DFT-PBEsol run on AgCSe3 (R-3c) finished: formation energy = 0.43 eV/atom
PET-OMat-S (machine-learned potential) run on Al3NiRu (P3m1) finished: formation energy = -0.52 eV/atom
SCAN+rVV10 run on P2O2Te (I4/mmm) finished: formation energy = -0.20 eV/atom
DFT-r2SCAN run on Mn6GaSn (P4/mmm) (remark: not the ground state; doubtful) finished: formation energy = -0.04 eV/atom
DFT-PBEsol run on AgNiS2 (P63/mmc) finished: formation energy = -0.24 eV/atom
DFT-HSE06 run on Ba3IrO6 (Fm-3m) (remark: doubtful: it includes the strain energy of another functional's geometry) finished: formation energy = -1.97 eV/atom
MS-B86bl run on RbKBa2P2 (P-4m2) finished: formation energy = -0.68 eV/atom
r²SCAN+rVV10 run on La2PtAuGa4Al8 (I4/mmm) finished: formation energy = -0.67 eV/atom
rev-vdW-DF2 run on Mg2SnGeS6 (R3) finished: formation energy = -0.84 eV/atom
PET-OMAD-S (machine-learned potential) run on ScAuAg (P4/mmm) finished: formation energy = -0.61 eV/atom
vdW-DF-C09 run on Co6NiTa2Si2 (P3m1) (remark: doubtful: it includes the strain energy of another functional's geometry) finished: formation energy = -0.27 eV/atom
DFT-r2SCAN run on Ba7In3O2 (Cmmm) finished: formation energy = -1.26 eV/atom
PET-OMat-S (machine-learned potential) run on ScAgHfSe4 (Imma) finished: formation energy = -1.20 eV/atom
DFT-PBEsol run on PtPdSi (Pnma) finished: formation energy = -0.78 eV/atom
rVV10 run on C50H56F4N4O2 (P-1) finished: formation energy = -0.19 eV/atom
DFT-HSE06 run on CaSnC2O6 (R-3) finished: formation energy = -1.83 eV/atom
DFT-PBEsol run on Ca4ZnSe5 (R-3m) finished: formation energy = -1.68 eV/atom
optPBE-vdW run on Ni2PdSn4 (R-3m) finished: formation energy = -0.26 eV/atom
DFT-PBEsol run on Co2Pt4AuPd (P4mm) finished: formation energy = -0.03 eV/atom
DFT-r2SCAN run on LaCu2AsP (Cmcm) finished: formation energy = -0.80 eV/atom
DFT-PBEsol run on CrCu5 (P4/mmm) (remark: not the ground state; doubtful) finished: formation energy = 0.12 eV/atom
DFT-r2SCAN run on ZnPbSn2O6 (R3) finished: formation energy = -1.61 eV/atom
DFT-PBEsol run on GdScGa (I4/mmm) finished: formation energy = -0.47 eV/atom
DFT-r2SCAN run on HfMn2Al5 (I4/mmm) finished: formation energy = -0.39 eV/atom